MS2 predicts that the (100) face of AlGa2NAs2 (space group No. 44) (7.4 Å slab) has a WF of 4.87 eV.